| crystal | symmetry | case | method | result |
|---|---|---|---|---|
| Sc4SnC2Sb | P-6m2 | 121Sb Mössbauer spectrum | r²SCAN | Sb isomer shift relative to InSb -0.66 mm/s; Sb Mössbauer quadrupole coupling constant e²qQ 15.31 mm/s; principal EFG component Vzz at the Sb site -34.9 ×10²¹ V/m²; asymmetry parameter of the electric field gradient at Sb 0.00 |
| HfAgB | Cmcm | - | r²SCAN | real part ε1 of the complex permittivity for 633 nm light 1.8; ε2 at 633 nm 18 |
| Sc6FeSn2 | P-62m, no. 189 | - | r²SCAN | volume-normalised absorption cross-section of a small spherical particle in water over 400–700 nm 18 μm²/μm³; volume-normalised absorption cross-section of a small spherical particle in water over 700–1350 nm 5.9 μm²/μm³ |
| NaAgPuSe3 | Cmcm, no. 63 | - | r2SCAN+rVV10 | effective hole mass along the crystallographic c axis 0.78 m₀; effective hole mass parallel to a 3.9 m₀ |
| CuFe2Rh3S8 | R3m, no. 160 | - | HSE06 | calculated minimum vertical gap between the valence and conduction bands 1.08 eV |
| Tl2Ag2F7 | Cmmm | - | r²SCAN | calculated band-gap energy 0.00 eV |
| YAu2Si | Pnma, no. 62 | - | r²SCAN | principal EFG component Vzz at the Y site 3.01 ×10²¹ V/m²; asymmetry parameter of the electric field gradient at Y 0.15; principal EFG component Vzz at the Si site 1.76 ×10²¹ V/m²; asymmetry parameter of the electric field gradient at Si 0.72 |
| BaIrAl | Pnma | - | r²SCAN | Bader partial charge averaged over Ba sites 1.18 e; Bader partial charge averaged over Ir sites -2.75 e; Bader partial charge averaged over Al sites 1.56 e |
| Zr2WO4(PO4)2 | Pbcn | - | r²SCAN | principal EFG component Vzz at the P site 0.40 ×10²¹ V/m²; asymmetry parameter of the electric field gradient at P 0.88 |
| L10 PdCd | - | - | r²SCAN | Pd 4d electron count per atom (filled states) 9.6; occupied Pd 4d band center relative to the Fermi level -2.85 eV; Cd 4d electron count per atom (filled states) 10; occupied Cd 4d band center relative to the Fermi level -9.14 eV |
| Cs2RbHg2Br7 | I4/mmm, no. 139 | - | HSE06 | calculated minimum vertical gap between the valence and conduction bands 1.79 eV; calculated electronic band gap Eg with SOC included 0.70 eV; calculated smallest same-k valence-to-conduction gap with SOC 1.61 eV |
| CsLiZnTe2 | I-4m2, no. 119 | - | r2SCAN shifted to the HSE06 gap + spin-orbit coupling | n⊥c (λ = 589 nm) 2.63; nc(589 nm) 2.54 |